compound  space group  system  theory  result
SnGeSe4  C2/c, no. 15  -  r²SCAN+D3(BJ)  hole effective mass (harmonic mean over directions) 0.396 m₀
LaPtAs  P-6m2  (11-20) surface, 6.5 Å film  N12  density of states N(E) averaged over approximately EF ± 0.2 eV 0.456 states/eV per atom